Computed values

hydroxylated (-111) surface of monoclinic ZrO2 with 4.5 bridging OH groups per nm², surface O atom (bonded to Zr, and to Hf of the adsorbate; 0.6 Å above the adsorbate-free surface's top heavy atom) beside the adsorbed product of the step O-H* + O-Hf(NEtMe)3* → (O)2Hf(NEtMe)2* + HNEtMe (earlier: Hf(NEtMe)4 binds at O-H and loses NEtMe as HNEtMe), coverage 0.75 × 10¹⁴ cm⁻² by r2SCAN on r2SCAN+rVV10 geometries (remark: the product may have lower forms) => initial-state Bader charge of O (no core hole) -1.23 e, Bader charge on O in the core-hole state, including the charge of the hole -0.74 e
monoclinic HfO2 (space group P21/c), Mg on Hf's site next to S on O's site, charge 0, on the O site with 3 Hf at 2.04 to 2.14 Å by DFT-r2SCAN => Q_O (Bader, single atom at r = 1.7 Å from the defect centre) -1.23 e, Q_O (Bader, single atom at r = 2.2 Å from the defect centre) -1.32 e, Q_O (Bader, single atom at r = 2.3 Å from the defect centre) -1.37 e, Q_Hf (Bader, single atom at r = 2.5 Å from the defect centre) 2.56 e, Q_Hf (Bader, single atom at r = 2.7 Å from the defect centre) 2.56 e, Q_O (Bader, single atom at r = 2.8 Å from the defect centre) -1.38 e
clean β-Ga2O3(010) surface, surface O atom (bonded to 2 Ga, and to Hf of the adsorbate; 0.1 Å below the adsorbate-free surface's top heavy atom; one of 2 alike) beside intact adsorbed Hf(NMe2)4, coverage 0.73 × 10¹⁴ cm⁻² by r2SCAN on r2SCAN+rVV10 geometries (remark: the surface is metastable, as it has a lower form; partly dissociated, with a bond stretched by over 18%; a bond of the surface opens) => initial-state Bader charge of O (no core hole) -1.29 e, Bader charge on O in the core-hole state, including the charge of the hole -0.79 e, peak-to-peak variation of the initial-state oxygen 1s shift among like atoms 0.14 eV
ZrHfO4 (space group Pc, #7), F_{O}-Y_{Zr}, -2 charge state, polar o-phase, Hf and Zr ordered on alternate (001) planes, O site with O–Zr = 2.04–2.16 Å (×2) and O–Hf = 2.13 Å (×1) by DFT-r2SCAN => O Bader charge (mean of 2 atoms, 2.3 Å from defect centre) -1.34 e, O Bader charge (mean of 3 atoms, 2.8 Å from defect centre) -1.36 e, Q_Zr (Bader, single atom at r = 2.9 Å from the defect centre) 2.23 e, O Bader charge (mean of 2 atoms, 3.0 Å from defect centre) -1.33 e, Q_Hf (Bader, single atom at r = 3.0 Å from the defect centre) 2.65 e, Q_Hf (Bader, single atom at r = 3.2 Å from the defect centre) 2.65 e
(101) face of alpha-cristobalite SiO2 carrying 4.9 hydroxyls per square nanometre as single silanols, O atom (in CH3AlClO3; bonded to H and O; accepting an H bond from O, donating an H bond to O) of the adsorbed product of the step O-AlMeCl* + O3 → O-AlCl(CH2-OOOH)* (earlier: AlMe2Cl monomer binds at O-H and loses Me as CH4), coverage 0.61 × 10¹⁴ cm⁻² by r2SCAN on r2SCAN+rVV10 geometries (remark: the product may have lower forms; less sure, as electrons probably drifted into a level that the hole pulls down) => Bader charge on O in the core-hole state, including the charge of the hole -0.54 e, increase in the adsorbate's Bader electron population with the core hole (an overestimate of the charge transfer) 0.14
pristine Cu2O(111), surface O atom (bonded to H and 3 Cu; donating an H bond to O; 0.2 Å below the adsorbate-free surface's top heavy atom) beside reacted CF3COOH (split into C2F3O2 (on Cu) and H (on O)), coverage 0.81 × 10¹⁴ cm⁻² by r2SCAN on r2SCAN+rVV10 geometries (remark: another termination may be more stable; the surface is metastable, as it has a lower form; includes a rearrangement of the slab; other products may be lower) => initial-state Bader charge of O (no core hole) -1.22 e, Bader charge on O in the core-hole state, including the charge of the hole -0.80 e
Ti3AlC(001)/a-HfO2/Ti3AlC(001) stack, O atom (bonded to 1 Ti at 1.98 Å and 2 Hf at 2.02 to 2.06 Å; 4.1 Å from the defect's centre; 2.0 Å into the amorphous HfO2 from the electrode's outer plane) at O on C's site (2.0 Å into the electrode from the electrode's outer plane) in a stack by DFT-r2SCAN (remark: one small model of the interface; the stack's own moments are left out) => ground-state atoms-in-molecules (AIM) charge on O -1.37 e, number of screening electrons drawn onto the core-hole atom in states within roughly 1 eV of the Fermi energy -0.02
hydroxylated hexagonal La2O3(0001), with 10.0 OH per nm², O atom (in C6H17N2OZr; bonded to H and Zr, and to La of the surface; accepting an H bond from O) of the adsorbed product of the step O-Zr(NEtMe)3* + H2O → O-Zr(NEtMe)2(OH)* + HNEtMe (earlier: Zr(NEtMe)4 binds at O-H and loses NEtMe as HNEtMe), coverage 0.83 per nm² by r2SCAN on r2SCAN+rVV10 geometries (remark: one of several forms of this termination; the surface is metastable, as it has a lower form; the product may have lower forms; a little less sure, as it converged slowly) => Bader charge on O in the core-hole state, including the charge of the hole -0.82 e, increase in the adsorbate's Bader electron population with the core hole (an overestimate of the charge transfer) 0.17
Pt(111) (clean surface), O atom (in CO; bonded to C; one of 2 alike) of the adsorbed product of the step Co(C5H5)(CO)* → Co(C5H5)* + CO* (earlier: CoCp(CO)2 dissociates at its bond to CO), coverage 0.94 × 10¹⁴ cm⁻² by r2SCAN on r2SCAN+rVV10 geometries (remark: the program warned about the relaxation's electronic state; the product may have lower forms) => initial-state Bader charge of O (no core hole) -1.10 e, Bader charge on O in the core-hole state, including the charge of the hole -0.72 e, increase in the adsorbate's Bader electron population with the core hole (an overestimate of the charge transfer) 0.89
OH-terminated α-Al2O3(0001) with terminal and bridging OH densities of 5.1 and 5.1 nm⁻², respectively, surface O atom (bonded to 2 H and Al; donating an H bond to Cl; level with the adsorbate-free surface's top heavy atom; one of 2 alike) beside reacted HCl (split into Cl (with no bond to the surface) and H (on O)), coverage 0.73 × 10¹⁴ cm⁻² by r2SCAN on r2SCAN+rVV10 geometries (remark: other products may be lower) => initial-state Bader charge of O (no core hole) -1.38 e, Bader charge on O in the core-hole state, including the charge of the hole -0.99 e, peak-to-peak variation of the initial-state oxygen 1s shift among like atoms 0.28 eV
anatase (TiO2), Al_{Ti}-Y_{Ti}, in the q = -2 charge state by DFT-r2SCAN => Q_O (Bader, single atom at r = 3.1 Å from the defect centre) -1.20 e, Q_O (Bader, single atom at r = 3.3 Å from the defect centre) -1.27 e, Q_O (Bader, single atom at r = 3.6 Å from the defect centre) -1.20 e, Ti Bader charge (mean of 2 atoms, 4.1 Å from defect centre) 2.32 e, Q_Ti (Bader, single atom at r = 4.8 Å from the defect centre) 2.31 e
pristine AlN(10-10), O atom (in C12H10Co2O6; bonded to C; 4.1 Å above the adsorbate-free surface's top heavy atom) of reacted dicobalt hexacarbonyl tert-butylacetylene (rearranged), coverage 0.59 × 10¹⁴ cm⁻² by r2SCAN on r2SCAN+rVV10 geometries (remark: other products may be lower) => initial-state Bader charge of O (no core hole) -1.14 e
sphalerite-type ZnS(110) with one H2S for each top-layer Zn, one third of them dissociated into SH and H, O atom (in HO2; bonded to H and O; donating an H bond to S) of reacted O3 (split into HO2 (with H from the slab, on S) and HOS (with SH from the slab, on Zn)), coverage 0.82 × 10¹⁴ cm⁻² by r2SCAN on r2SCAN+rVV10 geometries (remark: the surface is metastable, as it has a lower form; other products may be lower) => initial-state Bader charge of O (no core hole) -0.60 e
ZrC (space group Fm-3m, #225), bound O–vacancy pair, with the vacancy on the Zr site,, O coordinated to 5 Zr, host C in off-lattice positions by DFT-r2SCAN => net Bader charge of oxygen -1.41 e, O Bader volume 12.2 Å³
clean β-Si3N4(10-10) surface, O atom (bonded to 2 O) of intact adsorbed O3, coverage 0.76 × 10¹⁴ cm⁻² by r2SCAN on r2SCAN+rVV10 geometries (remark: a bond of the surface opens) => initial-state Bader charge of O (no core hole) -0.07 e
an extra O atom in amorphous TiB2, in one cell, at the highest saddle of the easiest endless path, with nearby atoms B 1.45, Ti 1.95, Ti 2.06, Ti 2.43 Å away by DFT-r2SCAN (remark: a learned potential made the glass) => Bader effective charge of O -1.46 e, estimated partial volume per O atom 11.5 Å³, max. host atom displacement (B moves most) 0.63 angstrom
zircon-type ZrSiO4, P_{Si}-P_{Si}, in the q = 0 charge state by DFT-r2SCAN => O Bader charge (mean of 2 atoms, 1.5 Å from defect centre) -1.45 e, Q_O (Bader, single atom at r = 2.0 Å from the defect centre) -1.19 e, Q_O (Bader, single atom at r = 2.3 Å from the defect centre) -1.49 e, Q_Zr (Bader, single atom at r = 2.6 Å from the defect centre) 2.72 e, Q_O (Bader, single atom at r = 2.6 Å from the defect centre) -1.47 e, O Bader charge (mean of 2 atoms, 2.8 Å from defect centre) -1.49 e
a-InGaZnO4 functionalized with OH at 6.9 groups/nm², O atom (in Br2HOSn; bonded to H and Sn, and to Ga of the surface) of the adsorbed product of the step O-SnBr3* + H2O → O-SnBr2(OH)* + HBr (earlier: SnBr4 binds at O-H and loses Br as HBr), coverage 0.86 × 10¹⁴ cm⁻² by r2SCAN on r2SCAN+rVV10 geometries (remark: one small patch, and a learned potential made the glass; the surface is metastable, as it has a lower form; the product may have lower forms) => initial-state Bader charge of O (no core hole) -1.27 e, Bader charge on O in the core-hole state, including the charge of the hole -0.83 e, increase in the adsorbate's Bader electron population with the core hole (an overestimate of the charge transfer) 0.24
sinoite (Si2N2O), Al_{Si}-P_{Si}, charge 0, atom: O with 1 P at 1.52 Å and 1 Al at 1.77 Å, 1.5 Å from the defect by DFT-r2SCAN => ground-state partial charge on oxygen from Bader analysis -1.58 e, change in O Bader charge relative to the perfect crystal 0.06 e
unpassivated Si(111) surface in the 2×2 adatom–rest-atom structure, O atom (in CO; bonded to C) of reacted CO (inserted into a surface Si-Si bond), coverage 0.65 × 10¹⁴ cm⁻² by r2SCAN on r2SCAN+rVV10 geometries (remark: the real surface's full reconstruction is left out; other products may be lower; less sure, as electrons probably drifted into a level that the hole pulls down) => Bader charge on O in the core-hole state, including the charge of the hole -0.70 e, increase in the adsorbate's Bader electron population with the core hole (an overestimate of the charge transfer) 0.85
pristine TiN(100), O atom (bonded to C and Si, and to Ti of the surface; O-C 1.42 Å, O-Si 1.71 Å, O-surface Ti 2.27 Å) of intact adsorbed Si(nPr)(OMe)3, coverage 0.56 × 10¹⁴ cm⁻² by r2SCAN on r2SCAN+rVV10 geometries => initial-state Bader charge of O (no core hole) -1.39 e
tetragonal TiSrO3 (space group I4/mcm, #140), Pd_{Ti}, in the q = 0 charge state by DFT-r2SCAN => O Bader charge (mean of 6 atoms, 2.0 Å from defect centre) -1.17 e, Sr Bader charge (mean of 8 atoms, 3.4 Å from defect centre) 1.63 e, Q_Ti (Bader, single atom at r = 3.9 Å from the defect centre) 2.29 e, Q_O (Bader, single atom at r = 4.5 Å from the defect centre) -1.30 e
Cu(100) (clean surface), O atom (bonded to H and C, and to 2 Cu of the surface) of intact adsorbed iPrOH, coverage 0.99 × 10¹⁴ cm⁻² by r2SCAN on r2SCAN+rVV10 geometries => initial-state Bader charge of O (no core hole) -1.20 e, Bader charge on O in the core-hole state, including the charge of the hole -0.86 e, increase in the adsorbate's Bader electron population with the core hole (an overestimate of the charge transfer) 0.45
Re (space group P6_3/mmc, #194), O_{i}, energetically preferred site, O with 4 neighboring Re by DFT-r2SCAN => net Bader charge of oxygen -1.12 e, O Bader volume 7.2 Å³
TiN(111)/orthorhombic Hf0.5Zr0.5O2/TiN(111) stack with 5.6 additional O atoms per nm², O atom (bonded to 1 Mg at 2.09 Å, 2 Zr at 2.12 to 2.22 Å and 1 Hf at 2.12 Å; bonded to the added Mg; 3.8 Å into the orthorhombic Hf0.5Zr0.5O2 from the electrode's outer plane that the polarization points towards) at Mg on Hf's site (3.0 Å into the orthorhombic Hf0.5Zr0.5O2 from the electrode's outer plane that the polarization points towards) in a stack by DFT-r2SCAN (remark: one small model of the interface; the oxide has a head-to-head domain wall) => ground-state atoms-in-molecules (AIM) charge on O -1.43 e, number of screening electrons drawn onto the core-hole atom in states within roughly 1 eV of the Fermi energy 0.00
cubic Sc2O3 (space group Ia-3, #206), Zr_{Sc}-V_{Sc}, defect charge -2, sites: Sc (6 × O at 2.12 Å) and Sc (6 × O at 2.08–2.16 Å) by DFT-r2SCAN => Q_O (Bader, single atom at r = 3.1 Å from the defect centre) -1.39 e, Q_O (Bader, single atom at r = 3.6 Å from the defect centre) -1.39 e, Q_O (Bader, single atom at r = 3.7 Å from the defect centre) -1.31 e, Q_O (Bader, single atom at r = 3.8 Å from the defect centre) -1.31 e, Sc Bader charge (mean of 2 atoms, 4.2 Å from defect centre) 2.06 e, Q_Sc (Bader, single atom at r = 4.8 Å from the defect centre) 2.06 e